First-principles data

compound & case & theory & shortest K-N distance [Å] & deformation energy of the sheet [eV] \\
\hline
single K adatom on free-standing monolayer h-BN containing a B monovacancy with its 3 edge atoms substituted by O & at the energy maximum along the penetration reaction coordinate & r²SCAN+rVV10 & 2.72 & 4.85 \\